DFT results

With DFT-PBEsol, we obtain for AlGa3In2N6 (Cm) a lattice constant a of 12.14 angstrom, a lattice constant b of 3.271 angstrom and a c of 7.796 angstrom.
With DFT-PBEsol, we obtain for AlLiH4 (P-43m) a lattice constant a of 4.006 angstrom, a D_calc of 0.980 g/cm^3, an average nearest-neighbor distance of 1.665 angstrom and a shortest interatomic distance of 1.629 angstrom. In experiments on AlLiH4 (P21/c), the density is 0.92 g/cm³.
With DFT-PBEsol, we obtain for In5Sb4Bi (Cm) a lattice constant a of 8.031 angstrom, a lattice constant b of 4.643 angstrom and a c of 19.16 angstrom.
Calculations on phosphorus incorporated on the germanium sublattice (site 4 of 4) in SnSi5Ge6 (Pmm2) (1 in 12) with DFT-PBEsol yield a lattice constant a of 3.952 angstrom, a lattice constant b of 12.09 angstrom, a c of 5.539 angstrom, an average nearest-neighbor distance at the 4-coordinate dopant site of 2.448 angstrom and a ΔV_atom/V_atom of -0.909 %.
Calculations on GaAlAu (F-43m) with DFT-PBEsol yield a lattice constant a of 6.016 angstrom, a D_calc of 8.957 g/cm^3, an average nearest-neighbor distance of 2.605 angstrom and a shortest interatomic distance of 2.605 angstrom.
With DFT-PBE, we obtain for arsenic incorporated on the sulfur sublattice (site 3 of 4) in Zn3CdS4 (P3m1) (1 in 16) a lattice constant a of 3.915 angstrom, a c of 13.09 angstrom, an average nearest-neighbor distance at the 4-coordinate dopant site of 2.532 angstrom and a ΔV_atom/V_atom of 0.650 %.
With DFT (r2SCAN), we obtain for cubic spinel Al2ZnS4 a lattice constant a of 10.01 angstrom. In experiments on Al2ZnS4 (Fd-3m), a = 9.988 Å (spinel, low-temperature form).
With rev-vdW-DF2, we obtain for sulfur incorporated on the nitrogen sublattice (site 5 of 6) in AlBN2 (Cm) (1 in 18) a lattice constant a of 11.53 angstrom, a lattice constant b of 2.756 angstrom, a c of 7.743 angstrom, a mean distance between the dopant and the closest atom of 1.794 angstrom and a ΔV_atom/V_atom of 5.237 %.
With DFT-PBEsol, we obtain for Mn substituting for Co in CoNiSi4 (P4/mmm) (1 in 4) a lattice constant a of 3.780 angstrom, a c of 5.346 angstrom, an average nearest-neighbor distance at the 8-coordinate dopant site of 2.301 angstrom and a ΔV_atom/V_atom of 0.698 %.
With PBE+D3(BJ), we obtain for Si substituting for Ga in β-GaSe (P63/mmc) (1 in 16) a lattice constant a of 3.778 angstrom, a c of 15.87 angstrom, an average nearest-neighbor distance at the 4-coordinate dopant site of 2.392 angstrom and a ΔV_atom/V_atom of -0.671 %.
With DFT-PBE, we obtain for Li6SiWS8 (P-42m) a lattice constant a of 6.055 angstrom and a c of 11.93 angstrom.
Calculations on lead incorporated on the aluminum sublattice in AlSc4N5 (R-3m) (1 in 4) with DFT-PBE yield a lattice constant a of 3.170 angstrom, a c of 38.69 angstrom, an average nearest-neighbor distance at the 6-coordinate dopant site of 2.276 angstrom and a ΔV_atom/V_atom of 2.784 %.